At the DFT (LDA) level, a neutral Al vacancy in Ga$_5$Al$_2$As$_7$ (space group Imm2, orthorhombic) (28-atom supercell, elemental reference states) (remark: doubtful: it includes the strain energy of another functional's geometry) shows a defect formation energy of 3.82 eV.
According to BEEF-vdW, Zn replacing In (site 2 of 4) in Ni$_6$CuIn$_5$ (space group P$\bar{6}$m2, hexagonal) (substitution level 1/15) has a density of states within about 0.4 eV of the Fermi level of 0.607 states/eV per atom.
At the DFT (PBEsol) level, a Sr$_5$Ca(010) slab (space group Pmmn, orthorhombic) (6.2 Å thick) shows a surface energy of 0.47 J/m2.
At the DFT (r2SCAN) level, a neutral Zn antisite on the vanadium site in VZn$_7$ (space group Fm$\bar{3}$m, cubic) (32-atom simulation cell) shows a mean outward shift of the defect site's first shell of neighbours of 0.020 Å and a largest shift of a host atom of 0.020 Å.
According to DFT (r2SCAN), MgLaSn (space group Fmmm, orthorhombic) has a bulk modulus of 53 GPa.
According to DFT (PBEsol), Ir replacing As in BaNi$_2$As$_2$O$_8$ (space group R$\bar{3}$, rhombohedral) (substitution level 1/8) has a calculated gap between filled and empty levels of 0.368 eV.
According to DFT (LDA), Pt replacing Bi (site 2 of 2) in triclinic bismuth tantalate (substitution level 1/4) (remark: doubtful: it includes the strain energy of another functional's geometry) has a substitution energy of 4.25 eV.
According to DFT (PBEsol), a MnCo$_3$Ga$_2$(010) slab (space group Cmmm, orthorhombic) (17.8 Å thick) has a surface energy of 1.68 J/m2.
According to MACE-MPA-0 (machine-learned potential), Ti$_2$V$_2$Mn (space group I4/mmm, tetragonal) (remark: without LO-TO splitting) has a top optical phonon of 264 cm-1.
At the r²SCAN+D3(BJ)-ATM level, a neutral In vacancy in Hf$_3$InN (space group Cmcm, orthorhombic) (30-atom supercell, elemental reference states) (remark: doubtful: it includes the strain energy of another functional's geometry) shows a defect formation energy of 2.97 eV.
At the SOGGA level, NbNi4P2 (space group P42/mnm) (remark: doubtful: it includes the strain energy of another functional's geometry) shows an energy of formation of -0.76 eV/atom.
At the DFT (PBEsol) level, Cs2LaRuO6 (space group I4/mmm) shows a density of states within about 0.4 eV of the Fermi level of 0.534 states/eV per atom.
According to DFT (PBEsol), the (10-10) surface of CoSnF6 (space group R-3) (4.5 Å film) has a surface energy of 0.47 J/m2.
At the DFT (r2SCAN) level, a neutral S interstitial in BaCu$_3$S$_3$ (space group Pm$\bar{3}$n, cubic) (28-atom simulation cell) shows a density of states within about 0.4 eV of the Fermi level of 0.363 states/eV per atom.
At the hybrid DFT (HSE06) level, a neutral Ga antisite on the Sb site in Ti$_7$Nb$_3$Ga$_3$Sb$_3$ (space group P$\bar{6}$2m, hexagonal) (32-atom simulation cell) shows a density of states within about 0.4 eV of the Fermi level of 0.565 states/eV per atom.
According to rMGGAC, As replacing Se (next to 3 Pt) in HfPtS$_2$Se$_2$ (space group P3m1, trigonal) (substitution level 1/8) (remark: doubtful: the moment doesn't fit the electron count, so bands are partly filled on this k-mesh) has a calculated widest gap near the Fermi level of 0.245 eV and a calculated gap between filled and empty levels of 0.000 eV.
According to DFT (r2SCAN), ZrCoSi (space group Pnma, orthorhombic) has a lattice constant a of 6.454 Å, a lattice constant b of 3.846 Å and a lattice constant c of 7.074 Å.
At the DFT (r2SCAN) level, YScAlN$_3$ (space group Cm, monoclinic) shows a mean electron mass of 0.35 m_e.
According to PET-MAD-S 1.6 (machine-learned potential), a neutral Pt antisite on the Nb site (site 2 of 2) in a sheet of PtSnNb$_2$S$_8$ (36-atom supercell, elemental reference states) has a defect formation energy of 2.33 eV.
According to TASK, a neutral Al vacancy (next to 10 Al and 2 Ti) in TiAl$_7$ (space group Fm$\bar{3}$m, cubic) (32-atom simulation cell) has a density of states within about 0.4 eV of the Fermi level of 0.490 states/eV per atom.
At the hybrid DFT (HSE06) level, a neutral Zr antisite on the Hf site (site 2 of 4) in a sheet of Hf$_4$ZrSe$_8$Te$_2$ (30-atom simulation cell) (remark: doubtful: the cell may not be fully relaxed) shows a calculated widest gap near the Fermi level of 0.338 eV and a calculated gap between filled and empty levels of 0.338 eV.
At the vdW-DF3-opt2 level, a neutral Pd antisite on the Pt site in RhPt$_3$Pd$_3$ (space group R$\bar{3}$, rhombohedral) (28-atom simulation cell) shows a density of states within about 0.4 eV of the Fermi level of 1.635 states/eV per atom.
According to DFT (PBEsol), a HNiOCl(010) slab (space group R3m, rhombohedral) (8.1 Å thick) has an ionization energy of 5.95 eV.
At the hybrid DFT (HSE06) level, a ZrTiSn(100) slab (space group I4/mmm, tetragonal) (7.9 Å thick) shows a calculated band gap of 0.00 eV.